* As4O2SeS3 (Cm): rev-vdW-DF2 formation energy per atom -0.5 eV atom⁻¹
* Sc6S5 (C2/m): DFT (PBEsol) formation energy per atom -1.9 eV atom⁻¹
* InAl3As3Sb (Cm): DFT (PBEsol) formation energy per atom -0.3 eV atom⁻¹
* HgZnSn2Sb4 (Ama2): HSE06 hybrid DFT (remark: doubtful: it includes the strain energy of another functional's geometry) formation energy per atom 0.0 eV atom⁻¹
* HHgOF (Pmn21): DFT (PBEsol) formation energy per atom -1.0 eV atom⁻¹
* Mg2Cu2HfSiO8 (C2/m): SOGGA (remark: doubtful: it includes the strain energy of another functional's geometry) formation energy per atom -2.1 eV atom⁻¹
* MgZnSe2 (Pm): HSE06 hybrid DFT formation energy per atom -1.1 eV atom⁻¹
* IrGaO4 (I41md): MACE-MPA-0 (machine-learned potential) formation energy per atom -1.3 eV atom⁻¹
* MgZr4Cu (P4/mmm): MACE-MPA-0 (machine-learned potential) formation energy per atom -0.1 eV atom⁻¹
* NdRu2Ge2 (I4/mmm): MACE-MPA-0 (machine-learned potential) formation energy per atom -0.7 eV atom⁻¹
* ZrNbAlC (P-6m2): DFT (PBEsol) formation energy per atom -0.7 eV atom⁻¹
* IrAl3 (P63/mmc): r2SCAN meta-GGA formation energy per atom -0.7 eV atom⁻¹
* MoNi2Al (P4/mmm): r2SCAN meta-GGA formation energy per atom -0.3 eV atom⁻¹
* MgRh4In3 (I4/mmm): r2SCAN meta-GGA formation energy per atom -0.6 eV atom⁻¹
* Cs2ThI2Br4 (I4/mmm): PET-OMat-S (machine-learned potential) formation energy per atom -1.9 eV atom⁻¹
* Ni7Li3Cu2 (Pmm2): DFT (PBEsol) formation energy per atom 0.0 eV atom⁻¹
* SnGeSi4 (P3m1): r2SCAN meta-GGA formation energy per atom 0.1 eV atom⁻¹
* vanadium(III) chloride (R-3), two-dimensional crystal, 1 layer thick: MACE-MPA-0 (machine-learned potential) (remark: doubtful: it includes the strain energy of another functional's geometry) formation energy per atom -1.4 eV atom⁻¹
* SbSeO (C2): r²SCAN+D3(BJ) formation energy per atom -0.8 eV atom⁻¹
* LaNiZn (P-62m): PET-OMat-S (machine-learned potential) formation energy per atom -0.4 eV atom⁻¹
* La4NP2Bi (Cmcm): HSE06 hybrid DFT (remark: doubtful: it includes the strain energy of another functional's geometry) formation energy per atom -1.6 eV atom⁻¹
* CsNiC2N2Br (I4/mmm): LAK (remark: doubtful: it includes the strain energy of another functional's geometry) formation energy per atom -0.6 eV atom⁻¹
* Ba2Cu3NiP8 (P-4m2): r2SCAN meta-GGA formation energy per atom -0.6 eV atom⁻¹
* Ti2Bi (I4/mmm): BEEF-vdW (remark: doubtful: it includes the strain energy of another functional's geometry) formation energy per atom -0.1 eV atom⁻¹